Computed values

When Hf2Co21B6 [Fm-3m] is calculated with r²SCAN, the zz component of the Hf electric-field-gradient tensor in its principal axis system is 0.00 ×10²¹ V/m², the zz component of the B electric-field-gradient tensor in its principal axis system is 0.31 ×10²¹ V/m², the B-site field-gradient asymmetry parameter is 0.00, the B quadrupolar coupling constant CQ (absolute value) is 0.303 MHz and the maximum boron nuclear quadrupole resonance (NQR) frequency is 0.152 MHz.